DFT results

- Sb2OTe2 [C2/m, monoclinic], atomically thin sheet, 2 layers: PBE+D3(BJ) mean electron mass 1.09 m_e
- TiZrHf2S8 [P2/m, monoclinic]: r2SCAN+D3(BJ) (remark: doubtful) mean electron mass 0.77 m_e
- TiHf3Si2C6 [P31m, trigonal]: DFT-PBE mean electron mass 0.37 m_e
- Bi8NaKO12I2 [Immm, orthorhombic]: DFT-PBEsol mean electron mass 0.33 m_e